Calculated properties

At the r2SCAN level, MgTaN2 [I41/amd] shows an elastic modulus c11 of 604 GPa, an elastic modulus c12 of 147 GPa, an elastic modulus c13 of 108 GPa, an elastic modulus c33 of 464 GPa, an elastic modulus c44 of 162 GPa and an elastic modulus c66 of 213 GPa.
According to r²SCAN+rVV10, CH2N4O [P41212] has an elastic modulus c11 of 15.6 GPa, an elastic modulus c12 of 13.2 GPa, an elastic modulus c13 of 13.1 GPa, an elastic modulus c33 of 27.5 GPa, an elastic modulus c44 of 8.8 GPa and an elastic modulus c66 of 24.0 GPa.
According to r2SCAN, ordered PdIn0.5Al0.5 [P4/mmm, tetragonal] has an elastic modulus c11 of 193 GPa, an elastic modulus c12 of 127 GPa, an elastic modulus c13 of 122 GPa, an elastic modulus c33 of 184 GPa, an elastic modulus c44 of 60.0 GPa and an elastic modulus c66 of 59.2 GPa.
According to r²SCAN+U, SrCrVO5 [C2/c, monoclinic] (remark: elastically unstable) has an elastic modulus c11 of 181 GPa, an elastic modulus c12 of 60.4 GPa, an elastic modulus c13 of 46.0 GPa, an elastic modulus c22 of 250 GPa, an elastic modulus c23 of 77.2 GPa and an elastic modulus c33 of 200 GPa.
According to r2SCAN, Pd4Cu5Al [P-1, triclinic] has an elastic modulus c11 of 278 GPa, an elastic modulus c12 of 109 GPa, an elastic modulus c13 of 129 GPa, an elastic modulus c22 of 273 GPa, an elastic modulus c23 of 124 GPa and an elastic modulus c33 of 267 GPa.
According to r2SCAN, Zr11Os4 [Fm-3m, cubic] has an elastic modulus c11 of 203 GPa, an elastic modulus c12 of 113 GPa and an elastic modulus c44 of 40.8 GPa.
According to r2SCAN, ScPd5Ga2 [I4/mmm, tetragonal] has an elastic modulus c11 of 224 GPa, an elastic modulus c12 of 125 GPa, an elastic modulus c13 of 134 GPa, an elastic modulus c33 of 217 GPa, an elastic modulus c44 of 85.9 GPa and an elastic modulus c66 of 75.8 GPa.
According to r2SCAN, Y2ScRhAl3Si2 [Amm2, orthorhombic] has an elastic modulus c11 of 206 GPa, an elastic modulus c12 of 74.4 GPa, an elastic modulus c13 of 65.3 GPa, an elastic modulus c22 of 179 GPa, an elastic modulus c23 of 55.2 GPa and an elastic modulus c33 of 199 GPa.